First-principles data

Ga3Al4P7 (I-4m2), on the lattice of Ga3Al4As7 by LC-ωPBE -> computed min. direct gap 6.792 eV
rhombohedral Al3In4PAs6 (R3m) by HSE06 -> computed min. direct gap 1.187 eV